* tetragonal yttrium manganese germanide YMn2Ge2 (I4/mmm), neutral antisite Y on the Mn sublattice, 25-atom cell: HSE mean density of states in a window of roughly ±0.4 eV centred on EF 0.277 states/eV per atom, spin polarization near EF -26.37 %, total spin magnetic moment of the cell 34.5 μB, maximum spin magnetic moment on a single atom 4.041 μB
* cubic IrCu7 intermetallic (Fm-3m), neutral antisite Cu on the Ir sublattice, 32-atom cell: r²SCAN mean density of states in a window of roughly ±0.4 eV centred on EF 0.406 states/eV per atom
* monoclinic zirconium titanium niobium nitride Zr2Ti3NbN6 (Pm), neutral antisite Zr on the Ti sublattice (site 3 of 3), 24-atom cell: HSE mean density of states in a window of roughly ±0.4 eV centred on EF 0.309 states/eV per atom
* triclinic titanium niobium tungsten carbide TiNb4WC4 (P-1): r²SCAN+SOC mean density of states in a window of roughly ±0.4 eV centred on EF 0.387 states/eV per atom
* MnAl (P4/mmm), Ni substituting for Mn, 25% Ni: WC mean density of states in a window of roughly ±0.4 eV centred on EF 0.781 states/eV per atom, spin polarization near EF -60.93 %, total spin magnetic moment of the cell 4.785 μB, maximum spin magnetic moment on a single atom 1.641 μB
* monoclinic PtAg2Cu3 intermetallic (Cm): r²SCAN+SOC mean density of states in a window of roughly ±0.4 eV centred on EF 0.312 states/eV per atom
* tetragonal Ba2Pd3AuSn4 intermetallic (P-4m2), neutral Pd interstitial, 30-atom cell: r²SCAN mean density of states in a window of roughly ±0.4 eV centred on EF 0.477 states/eV per atom
* cubic ordered Hf0.5Zr0.5Ni2 (F-43m), neutral antisite Hf on the Zr sublattice, 24-atom cell: TM mean density of states in a window of roughly ±0.4 eV centred on EF 0.858 states/eV per atom
* triclinic Ge10Si5C (P1): HISS (remark: doubtful: the average over energy may be far from the value at the Fermi level itself, and can even change the other way) mean density of states in a window of roughly ±0.4 eV centred on EF 0.020 states/eV per atom
* tetragonal Fe6Co3PtNi2 intermetallic (P4/mmm): LDA (VWN) mean density of states in a window of roughly ±0.4 eV centred on EF 1.106 states/eV per atom, spin polarization near EF -44.30 %, maximum spin magnetic moment on a single atom 2.636 μB
* monoclinic Ga6N3P2As (Pm), B dopant on a Ga site (site 4 of 6), 1 in 12: r²SCAN mean density of states in a window of roughly ±0.4 eV centred on EF 0.029 states/eV per atom
* cubic ZrCuGa intermetallic (F-43m): r²SCAN+SOC mean density of states in a window of roughly ±0.4 eV centred on EF 0.193 states/eV per atom